Calculated properties

CHGNet 0.3.0 (machine-learned potential) run on Pb3Hg3Sb2WO14 [P321] finished: lowest q = 0 optical phonon frequency ν_opt (minus sign if imaginary) = -53.50 cm-1